r2SCAN+rVV10 predicts that the reaction SiH3CH3(g) + H* → SiH2CH3* + H2(g) (exchange with a surface group; the molecule's Si atom gives one of its own H atoms to the leaving group, and takes the surface's) at a surface Si atom on H/Si(110) (lateral cell size 1.25 nm²) (remark: not checked against measurements) has an adsorption energy before reaction (negative if bound) of -0.20 eV, a reaction energy (from the separated reactants to the separated products) of -0.04 eV, a reaction energy (from the separated reactants to the adsorbed products, before desorption) of -0.08 eV and a desorption energy of the gaseous product of 0.04 eV.